Computed values

TASK predicts that N_O near the interface of the SiO2-capped polar faces of GaN (amorphous SiO2 on GaN(0001) (Ga face), interface no. 1, 0.7 Å from the interface into the SiO2, nearest neighbours 2 Ga + 1 Si) (remark: one site in one model; the same calculation in HSE06 missed its lab check) has a 0/-1 CTL relative to the GaN VBM of 1.42 eV.